Co$_{5}$Pd (space group P4/mmm), (110) slab, 3.6 Å film by r²SCAN+SOC => WF 4.6 eV